First-principles data

compound  space group  system  functional  remark  result
gas-phase dissociative ionization e⁻ + YCp3 → YCp2 + Cp⁺ + 2 e⁻  -  -  r2SCAN-D4//ωB97X-D3(BJ)  not checked against measurements  thermochemical threshold energy at 0 K 12.08 eV
the third transition state in the aqueous cleavage of the Si-N bond of Si(NH2)3-N(SiH3)2 (a cluster model of silicon nitride) by water (helped by NH3)  -  3 further explicit waters, etchant at 1 mol/L, associative path; at this point: 2 H transfers  B3LYP-D4/C-PCM  -  Si-N distance (bond to the leaving group) 1.863 Å; magnitude of the imaginary frequency 809 cm-1
cluster of 5 W atoms on α-cristobalite SiO₂(101) with 4.9 surface Cl per nm²  -  lowest-energy structure found, unreacted with the surface  r2SCAN+rVV10  this method missed its lab check; rests on an intact structure that is metastable against reacting with the surface  binding energy per atom against isolated adatoms (positive if bound) 3.82 eV; energy per atom relative to the bulk metal 4.20 eV; binding energy per atom against free atoms (positive if bound) 4.16 eV; energy to split into adsorbed clusters of 3 and 2 atoms 7.26 eV
gas-phase reaction MoCl3 → MoCl2 + Cl  -  -  a collision-limit estimate on r2SCAN-D4//PBE0-D3(BJ) with Lindemann falloff  not checked against measurements  log10 of an upper bound on the rate constant in s⁻¹ (300 °C, in 100 Pa of N2) -22.1
AlPt  P2₁3  suspended 1.2 nm diameter [100]-oriented nanowire, 38 atoms/cell, cell formula Al₁₉Pt₁₉, 300 K, I ∥ wire axis  r²SCAN  not checked against measurements  ballistic conductance (Fermi level shifted by -0.2 eV) 3.13 G₀; ballistic conductance (Fermi level shifted by -0.1 eV) 2.68 G₀; ballistic conductance (Fermi level shifted by +0.1 eV) 3.69 G₀; ballistic conductance (Fermi level shifted by +0.2 eV) 4.08 G₀
Bi₂AuLa  P4/nmm  r²SCAN geometry  r²SCAN  without dispersion, so weakly bound layers or chains may lie too far apart  ballistic conductance per area (across the (001) plane) 0.219 ×10¹⁵ S/m²; ballistic conductance per area (across the (100) plane) 0.405 ×10¹⁵ S/m²; ballistic conductance per area (across the (110) plane) 0.358 ×10¹⁵ S/m²; ballistic conductance per area (across the (101) plane) 0.386 ×10¹⁵ S/m²; ballistic conductance per area (across the (111) plane) 0.350 ×10¹⁵ S/m²
IrCl₂⁻ formation by electron attachment to gas-phase IrOCl₂ with loss of a neutral oxygen atom  -  -  PBE0-D3(BJ)//ωB97X-D3(BJ)  not checked against measurements  thermochemical threshold energy at 0 K 1.29 eV
vacancy-compensated Al-doped Pca2₁ HfO₂ (Al on 6.25% of cation sites, vacancies on 1.56% of O sites) with the dopants filling adjacent cation planes normal to b in turn  -  variable-cell relaxation to zero stress, Hf₃₀Al₂O₆₃ supercell  LDA  not checked against measurements  lattice constant a 5.176 Å; lattice constant b 4.966 Å; lattice constant c 4.999 Å
beta-Ga2O3  C2/m  Ge on Ga's site, tetrahedral Ga site, charge +1, no free-carrier scattering, 1e20 defects/cm³  PBEsol (partly with r2SCAN force constants) + T-matrix and Boltzmann transport  the same calculation in r2SCAN missed its lab check on dopants that give free carriers; the defect's scattering is probably a little low; the longest shear waves are probably too slow  mean phonon-defect scattering rate from the force-constant change alone (1 THz) 0.025 ns⁻¹
Heusler Zn₂AuAg  -  -  r²SCAN  not checked against measurements  Fermi surface area summed over both spins 35.9 Å⁻²; mean Fermi velocity 15.1 ×10⁵ m/s; density of states at the Fermi level 0.231 states/(eV atom)
ordered Hf₀.₅Zr₀.₅O₂  Pc  substitutional W on the Hf site, M_tot = 1 μ_B at q = +1, M_tot = 2 μ_B at q = 0  r2SCAN + one-dimensional multiphonon theory with HSE06 coupling  other routes probably dominate; such values missed their lab check badly, and real capture can be far faster  direct multiphonon capture cross-section at 300 K (electron capture at charge +1) 2.1e-17 cm²
F atom loss from gaseous SiF₃(O₂CH) to form SiF₂(O₂CH)  -  -  ωB97M-V//ωB97X-D3(BJ)  not checked against measurements  bond dissociation energy at 0 K 6.79 eV
BuSH adsorbed on Ir(111), with a quarter layer of O in fcc hollows (2×2)  -  molecularly adsorbed at 0.98 per nm²  rev-vdW-DF2  -  shortest bond from adsorbate S to surface Ir 2.36 Å
interstitial O at the coincidence interface of Al3Sc(111) with Ti(0001)  -  one solute atom per 0.87 nm², matched at 1:4 surface cells, rotated by 0°, Ti strained by -1.6% and -1.6%  r²SCAN  this method missed its lab check; an idealized interface, with no sites tried inside the Ti; the conductor would break within itself first  Rice-Wang change in the work of separation per solute atom (negative if embrittling) (solute on the Al3Sc fracture surface) -0.10 eV; change in the work of separation per area (solute on the Al3Sc fracture surface) -0.02 J/m²
amorphous InGaZnO4 of low density (5.53 g/cm³)  -  Ga atom (bonded to 4 O at 1.80 to 1.91 Å), defect-free, quenched sample 1  r²SCAN  such values missed their lab check; a learned potential made the glass  quadrupole coupling C_Q of ⁷¹Ga 19.6 MHz; field-gradient asymmetry η 0.40
one Bi atom on free-standing pristine monolayer 1H-MoTe2  -  -  RPBE on r2SCAN+rVV10 geometries  not checked against measurements; assumes that the spin changes freely  barrier to pass through the sheet from where it lands 1.50 eV